Calculated properties

HfPdSi [Pnma, orthorhombic], neutral silicon vacancy, supercell size: 24 atoms, reference: pure elements
functional: PET-OMat-S (machine-learned potential)
E$_{form}$: 2.71 eV

Zn$_6$S$_3$SeTe$_2$ [Pmm2, orthorhombic], neutral lithium interstitial, supercell size: 24 atoms
functional: r²SCAN
calculated width of the largest electronic gap close to E$_F$: 1.576 eV
calculated electronic gap between occupied and empty levels: 0.000 eV

ordered Hf$_{0.5}$Zr$_{0.5}$SeTe [P3m1, trigonal]
functional: r2SCAN+D3(BJ)
lattice parameter along the a axis: 3.876 angstrom
c-axis lattice parameter: 12.99 angstrom

β-Si$_3$N$_4$, (0001) surface plane, 7.3 Å slab
functional: HSE06
EA: 3.43 eV
observed: Si3N4 (amorphous): electron affinity = 2 eV